DFT results

compound; space group; system; theory; remark; result; experimental value
delta-NW; -; uniaxial strain ε = +2.4% along [1-100]; PBEsol; -; lowest Γ-point phonon frequency excluding acoustic modes (imaginary reported as negative) 458.4 cm-1; -
Fe2Ni4PdPt; Pmmm, orthorhombic; -; EAM (force field); -; lowest Γ-point phonon frequency excluding acoustic modes (imaginary reported as negative) 100.5 cm-1; -
La2O7Ti2; Cmc21, orthorhombic; (010) in-plane biaxial strain of -1%; SevenNet-l3i5+D3(BJ) (machine-learned potential); -; lowest Γ-point phonon frequency excluding acoustic modes (imaginary reported as negative) 37.92 cm-1; -
cubic O3SrZr; -; under 5 GPa; PBE; doubtful; lowest Γ-point phonon frequency excluding acoustic modes (imaginary reported as negative) -67.67 cm-1; -
tetragonal KNbO3; -; (001) in-plane biaxial strain of +1.5%; LDA; -; "lowest Γ-point phonon frequency excluding acoustic modes (imaginary reported as negative) -207.8 cm-1; mean high-frequency relative permittivity 6.323; isotropically averaged refractive index n(λ → ∞) 2.514; refractive index difference n_e − n_o -0.078"; unstrained KNbO3 (Amm2): electronic permittivity = 4.69, refractive index = 2.3, size of the birefringence = 0.1478 (single crystal)
TaTe2; -; sheet, +1.5% biaxial strain in its plane; CHGNet 0.3.0 (machine-learned potential); -; lowest Γ-point phonon frequency excluding acoustic modes (imaginary reported as negative) 60.46 cm-1; -
AgScF4; R-3m; on the lattice of NaScF4; PBE; -; lowest Γ-point phonon frequency excluding acoustic modes (imaginary reported as negative) 78.50 cm-1; -
D03 Fe3Ga; -; -; PBE; -; lowest Γ-point phonon frequency excluding acoustic modes (imaginary reported as negative) 191.6 cm-1; -
C; -; 2D sheet, +4% in-plane uniaxial strain perpendicular to the shortest lattice vector, other dimensions fixed; AM05; -; lowest Γ-point phonon frequency excluding acoustic modes (imaginary reported as negative) 877.4 cm-1; -
GeN8Si5; R-3m, rhombohedral; (0001) in-plane biaxial strain of -1%; PBEsol; -; "lowest Γ-point phonon frequency excluding acoustic modes (imaginary reported as negative) 224.8 cm-1; mean high-frequency relative permittivity 5.493; isotropically averaged refractive index n(λ → ∞) 2.344; refractive index difference n_e − n_o 0.043"; -
AgCuNiSn; F-43m, cubic; -; PET-OMat-S (machine-learned potential); -; lowest Γ-point phonon frequency excluding acoustic modes (imaginary reported as negative) 107.3 cm-1; -
MoO6W; Imma, orthorhombic; -; MACE-MPA-0 (machine-learned potential); -; lowest Γ-point phonon frequency excluding acoustic modes (imaginary reported as negative) -195.8 cm-1; -
InB3N3As; P3m1; -; GFN1-xTB (tight binding); -; lowest Γ-point phonon frequency excluding acoustic modes (imaginary reported as negative) 21.49 cm-1; -
GeSi; Pmma, orthorhombic; (100) in-plane biaxial strain of +2.4%; GFN1-xTB (tight binding); -; lowest Γ-point phonon frequency excluding acoustic modes (imaginary reported as negative) 88.78 cm-1; -
Ca2O6SnTi; P4/mmm, tetragonal; -; PBE; -; lowest Γ-point phonon frequency excluding acoustic modes (imaginary reported as negative) -175.0 cm-1; -
V4ZnPbC2; P-6m2; -; MACE-MPA-0 (machine-learned potential); -; lowest Γ-point phonon frequency excluding acoustic modes (imaginary reported as negative) 56.33 cm-1; -